Simulation summary

HSE06 ΔSCF on r2SCAN+rVV10 geometries gives a Cl atom (bonded to In, and to Hf of the surface; one of 2 alike) of intact adsorbed InCl3 on monoclinic HfO2(-111) hydroxylated to 2.3 bridged and 2.3 terminal OH groups/nm² (coverage 0.76 × 10¹⁴ cm⁻²) (remark: its lab check passed, but had no case like this) a Cl 2p3/2 core ionization energy (relative to the vacuum level of the surface with no adsorbate, calibrated using one experimental peak) of 203.76 eV.